DFT results

With HSE06-D3(BJ)//r2SCAN+rVV10, we obtain for the etch step SF4(g) → F (on 2 Zn) + SF3 (on 1 O) (SF4 breaking its S-F bond) on bare (10-10) surface of wurtzite ZnO (1.34 nm² surface cell) (remark: not checked against measurements; the adsorbed state is a chemically bound adduct; the path starts from an adduct) a pre-reaction adsorption energy (negative = favorable) of -1.27 eV. With ωB97M-V//r2SCAN+rVV10, we obtain for the reaction Si2H6(g) → SiH3* + SiH3* (dissociative adsorption) at two neighbouring top atoms (bare C and bare C) on otherwise hydrogen-covered 4H-SiC(000-1) (0.98 nm² surface cell) (remark: not checked against measurements) an adsorption energy prior to reaction, negative for binding of -0.48 eV and an energy of reaction, from isolated reactants to product of -5.14 eV. Calculations on the reaction SiH2Cl2(g) → SiH2Cl* + Cl* (dissociative adsorption; SiH2Cl goes to the Ge atom and Cl to the Ga atom) at the two atoms of one dimer (bare Ge and bare Ga) on otherwise H-covered Ge(001)-2×1 (2.56 nm² cell) with r2SCAN+rVV10 (remark: not checked against measurements) yield an adsorption energy prior to reaction, negative for binding of -0.51 eV and an energy of reaction, from isolated reactants to product of -1.19 eV. With rev-vdW-DF2//r2SCAN+rVV10, we obtain for the ligand transfer Cl* + Al(CH3)3 → CH3* + AlCl(CH3)2, which hands CH3 to a top Ga atom (originally bonded to 3 N and 2 Cl) on GaN(0001), with three Cl for every four top Ga atoms (1.05 nm² cell) (remark: not checked against measurements; the polar slab has an unscreened field) a pre-reaction adsorption energy, negative for a bound state of -0.38 eV and a reaction energy with products still adsorbed, relative to the separated reactants of -0.79 eV. With rev-vdW-DF2//r2SCAN+rVV10, we obtain for the reaction Sn-O-H* + SiMe3(NMe2) → Sn-O-SiMe3* + HNMe2 (next cycle's ligand exchange; following O-H* + SnCl4 → O-SnCl3* + HCl and then O-SnCl3* + H2O → O-SnCl2(OH)* + HCl and then O-SnCl2(OH)* + H2O → O-SnCl(OH)2* + HCl and then O-SnCl(OH)2* + H2O → O-Sn(OH)3* + HCl; the grafted Sn is bonded to one O and one OH of the surface) on α-cristobalite SiO$_{2}$(101) surface with 4.9 single silanol groups/nm² (1.63 nm² supercell) (remark: not checked against measurements; includes a rearrangement of the surface; other bonds change too; the reference surface relaxed to a lower form; the starting fragment isn't quite the equation's) an adsorption energy prior to reaction (negative values indicate binding) of -0.45 eV. Calculations on the reaction Si2Cl6(g) + H* → SiCl3* + SiHCl3(g) (exchange with a surface group; the two bonds swap partners) at a surface Ge atom on H-terminated Ge(110) (1.36 nm² surface cell) with HSE06-D3(BJ)//r2SCAN+rVV10 with a ωB97M-V cluster correction (remark: not checked against measurements) yield an adsorption energy prior to reaction, negative for binding of -0.48 eV, a reaction energy from separated reactants to separated products of -0.55 eV, an energy change from separated reactants to products still adsorbed on the surface of -1.00 eV and an energy required to desorb the gaseous product of 0.44 eV. With rev-vdW-DF2//r2SCAN+rVV10, we obtain for the ligand transfer F* + AlCl2(CH3) → Cl* + AlFCl(CH3), which hands Cl to a top Li atom (originally bonded to 5 F) on LiF(100) (1.18 nm² surface cell) (remark: not checked against measurements) a pre-reaction adsorption energy, negative for a bound state of -1.41 eV, a reaction energy from the separated reactants to the separated products of 0.10 eV, a reaction energy with products still adsorbed, relative to the separated reactants of -1.27 eV and an E$_{des}$(product) of 1.37 eV. Calculations on the etch step ClF3(g) → ClF (near the surface, with no covalent bond to it) + F (on 1 As) + F (on 1 In) (ClF3 breaking its Cl-F bond) on pristine In$_{0.5}$Ga$_{0.5}$As(110) (1.46 nm² surface cell) with r2SCAN+rVV10 (remark: not checked against measurements; the alloy is an ordered stand-in) yield a pre-reaction adsorption energy (negative = favorable) of -0.17 eV.